Calculated properties

Q: What does r²SCAN give for Sc3NbRh4 (#123)?
A: The Vzz at the Nb nucleus is 0.57 ×10²¹ V/m², the Nb-site field-gradient asymmetry parameter is 0.00, the magnitude of the Nb quadrupole coupling constant is 4.37 MHz and the highest zero-field quadrupole resonance frequency of the Nb nuclei is 0.729 MHz.

Task: estimate the r²SCAN+U result for CuCd(SeO3)2 (#14).
Answer: Vzz at the Cu nucleus -13.9 ×10²¹ V/m², Cu-site field-gradient asymmetry parameter 0.27, magnitude of the Cu quadrupole coupling constant 74.2 MHz, highest zero-field quadrupole resonance frequency of the Cu nuclei 37.5 MHz, Vzz at the Cd nucleus -8.73 ×10²¹ V/m² and Cd-site field-gradient asymmetry parameter 0.97